Calculated properties

r²SCAN run on GaBiS2 (P2/c) finished: mean density of states in a window of roughly ±0.2 eV centred on EF = 0.113 states/eV per atom